First-principles data

orthorhombic BTO, under biaxial strain of +1.5% in the (001) plane by r2SCAN => calculated E_g (direct) 3.245 eV; vs expt.: unstrained BaTiO3 (tetragonal, P4mm): smallest direct gap 3.13 eV (single crystal, 298 K, from k^2 extrapolation, optical absorption edge)
MoCrBi4 in C2 by LDA => net magnetization 0.00 μB per atom
In6Se7 in P2_1/m, +2.4% (001) biaxial strain, out-of-plane dimension fixed by r2SCAN => mean distance to the closest neighbouring atom 2.740 Å, min. In–1NN distance 2.642 Å, longest In–X distance (X = first-shell neighbor) 3.321 Å
Pb2ZrHfO6 in P4/mmm, using the Pb2ZrTiO6 cell parameters by PBE => calculated E_g (direct) 2.401 eV
AgLiNb2O6 in R3 by MACE-MPA-0+D3(BJ) (machine-learned potential) => cell volume per atom 11.8 A^3/atom
La3Ru4Fe4B6 in Fmm2 by SevenNet-0 (machine-learned potential) => cell volume per atom 13.2 A^3/atom
NiCu7 in C2/m by EAM (force field) (remark: without LO-TO splitting) => highest phonon wavenumber at q = 0 (without LO–TO splitting) 263 cm-1
Cu2GaAlO4 in P-3m1, -1% uniaxial strain along [11-20] by PBEsol => average transverse strain 0.201 %
NbMnFe4 in P-6m2, under biaxial strain of +2% in the (0001) plane by PET-OMat-S (machine-learned potential) => cell volume per atom 12.7 A^3/atom
GeSSe in P3m1 by PET-OMat-S+D3(BJ) (machine-learned potential) => bulk modulus K 37 GPa
CoPt2NiGe4 in Pm, +1.6% uniaxial strain along [100] by r2SCAN => longest Pt–X distance (X = first-shell neighbor) 2.990 Å, average transverse strain -0.627 %
HfTi3O8 in Cm by LAK (remark: doubtful) => electron effective mass m* 2.53 m_0